With rev-vdW-DF2//r2SCAN+rVV10, we obtain for the reaction In* + 3 F* + SiBr4(g) → In vacancy + InF2Br(g) + SiFBr3(g) at a top In atom (originally bonded to 3 O and 3 F) on F-terminated bixbyite In$_{2}$O$_{3}$(111) (3.4 F nm⁻²) (surface area of 1.78 nm² per cell) (remark: r2SCAN+rVV10 missed its lab check on which materials etch) an overall reaction energy, normalised to the number of atoms removed of 4.20 eV.
With ωB97M-V//r2SCAN+rVV10, we obtain for the reaction Hf* + 4 Cl* + HI(g) → Hf vacancy + HfCl3I(g) + HCl(g) at a top Hf atom (originally bonded to 4 O and 3 Cl) on m-HfO$_{2}$($\bar{1}$11) chlorinated to 9.2 Cl per nm² (surface area of 1.31 nm² per cell) (remark: r2SCAN+rVV10 missed its lab check on which materials etch; includes the strain of a crowded layer; may include a rearrangement of the surface) an overall reaction energy, normalised to the number of atoms removed of 1.92 eV.
Calculations on the reaction La* + 3 Cl* + Hacac(g) → La vacancy + LaCl2(acac)(g) + HCl(g) at a top La atom (originally bonded to 8 Cl) on LaCl$_{3}$(10$\bar{1}$0) surface (surface area of 1.96 nm² per cell) with HSE06-D3(BJ)//r2SCAN+rVV10 (remark: r2SCAN+rVV10 missed its lab check on which materials etch) yield an overall reaction energy, normalised to the number of atoms removed of 4.48 eV.
With r2SCAN+rVV10, we obtain for the reaction Al* + 3 F* + 2 Hhfac(g) → Al vacancy + AlF(hfac)2(g) + 2 HF(g) at a top Al atom (originally bonded to 3 F and 3 O) on fluorinated α-Al2O3(0001), with 10.2 F per nm² (in a rebuilt form of the surface, 1.37 nm² cell) (remark: this method missed its lab check on which materials etch; the starting site has a lower form; the surface has many rebuilt forms, and lower ones may exist) an overall reaction energy, normalised to the number of atoms removed of 3.66 eV.
Calculations on the etch reaction 1/2 Cu2O(s) + Hacac(g) → Cu(acac)(g) + 0.5 H2O(g) of crystalline Cu$_{2}$O (Pn-3m) with r2SCAN+rVV10 yield an overall reaction energy, normalised to the number of atoms removed of 2.02 eV.
With rev-vdW-DF2//r2SCAN+rVV10, we obtain for the reaction Al* + 3 F* + 2 Al(CH3)3(g) → Al vacancy + 3 AlF(CH3)2(g) at a top Al atom (originally bonded to 5 F) on α-AlF3(11-20) (1.39 nm² cell) (remark: r2SCAN+rVV10 missed its lab check on which materials etch) an overall reaction energy, normalised to the number of atoms removed of 2.95 eV.
With rev-vdW-DF2//r2SCAN+rVV10, we obtain for the reaction Ga* + 3 F* + 2 Hacac(g) → Ga vacancy + GaF(acac)2(g) + 2 HF(g) at a top Ga atom (originally bonded to 5 F) on amorphous GaF3 (1.39 nm² cell) (remark: r2SCAN+rVV10 missed its lab check on which materials etch; one site of one small amorphous model) an overall reaction energy, normalised to the number of atoms removed of 1.62 eV.
With HSE06-D3(BJ)//r2SCAN+rVV10, we obtain for the etch reaction InF3(s) + 2 C2H6(g) → InF(C2H5)2(g) + 2 HF(g) of bulk InF3 (R-3c) (remark: only r2SCAN+rVV10 has a lab check's verdict) an overall reaction energy, normalised to the number of atoms removed of 4.55 eV.